Simulation summary

compound & symmetry & case & functional & remark & result \\
\hline
Al$_3$Sc & #221 & tantalum diffusing by the vacancy mechanism, substitutional on the Al site, paired with an Al vacancy, chemical potentials limited by the elemental phases or spontaneous vacancy formation, competing compounds neglected & RPBE on r²SCAN geometries & the same calculation in r2SCAN missed its lab check; sensitive to the numerical settings; diffusion in real samples may be far faster & activation energy for diffusion including vacancy formation in the aluminum-rich limit 2.71 eV; activation energy for diffusion including vacancy formation in the scandium-rich limit 2.13 eV \\
Ti$_2$AlC & #194 & ruthenium diffusing by the vacancy mechanism, substituting for Al, as a complex with a vacant Al site & optB86b-vdW on r²SCAN geometries & the same calculation in r2SCAN missed its lab check; a lower path may be missing; diffusion in real samples may be far faster & activation energy of diffusion with equilibrium vacancies, referenced to bulk Al 3.55 eV \\